Calculated properties

An O atom (neighbours Zn at 1.88 Å (which has 3 O), Zn at 1.92 Å (4 O), In at 2.08 Å (6 O); 2.48 Å from the defect) with the most spin in its sphere at interstitial H (charge 0; as H on metal; nearest metals Zn at 1.6 Å, In at 2.1 Å, Zn at 3.2 Å, In at 3.5 Å and Ga at 3.6 Å) in amorphous InGaZnO4 of low density (4.75 g/cm³) was studied in r²SCAN (remark: a learned potential made the glass; the structure isn't a minimum in HSE06; this form is never the stable one in HSE06), where its contact hyperfine parameter for O-17 equals -38.0 MHz, its principal value of A(¹⁷O) with the smallest magnitude equals -6.0 MHz, its ¹⁷O hyperfine coupling A<sub>yy</sub> (intermediate-magnitude principal value) equals -7.0 MHz and its oxygen-17 principal hyperfine parameter A of largest magnitude equals -100 MHz.